GaN, defect pair of a Mg substitutional on Ga and a Ca substitutional on Ga, charge 0, spin 1, about C1 symmetry, nucleus: Ga with 4 N at 1.92 to 1.95 Å, 1.93 Å from the atom with the most spin | DD-PBE0 on HSE06 geometries | net spin on the atom (in its Voronoi cell) -0.006 electrons
In₂O₃ in the amorphous phase, O atom (bonded to 3 In; 3.03 Å from the defect) at interstitial H (charge -1; as H on metal; nearest metals In at 1.9 Å, In at 2.0 Å, In at 2.8 Å, In at 3.0 Å and In at 3.3 Å) | HSE06 on r²SCAN geometries (remark: such values missed their lab check; a learned potential made the glass; usually not the lowest form at this charge) | quadrupole coupling C_Q of ¹⁷O 5.66 MHz
water attack on cluster-modeled SiO₂ (Si(OH)₂F-OSi(OH)₃) with Si-O bond rupture in aqueous solution, no further explicit waters, etchant at 1 mol/L, associative path | ωB97M-V/C-PCM//B3LYP-D4 (remark: this method missed its lab check) | Gibbs energy of the reactant complex relative to the separated reactants (25 °C) 3.1 kJ/mol | Gibbs energy of the first transition state relative to the separated reactants (Si-O forms, 25 °C) 40.0 kJ/mol | Gibbs energy of the intermediate relative to the separated reactants (adduct, 25 °C) 36.7 kJ/mol | Gibbs energy of the second transition state relative to the separated reactants (Si-O breaks and H transfer, 25 °C) 131.4 kJ/mol | Gibbs energy of the product complex relative to the separated reactants (25 °C) 27.5 kJ/mol
Si3Ge (P-4m2) with Te on 0.521% of the Si sites (1.9×10²⁰ cm⁻³), ordered alloy, periodic array of neutral dopants, site beside 2 Si and 2 Ge, at the undoped r2SCAN lattice, site symmetry mm2, no spin-orbit coupling | LAK on r²SCAN geometries (remark: not checked against measurements; another form is close in energy, and other methods may prefer it) | share of the conduction band edge on Te 2.1 % | spin splitting of the conduction band edge (minority minus majority) 0.007 eV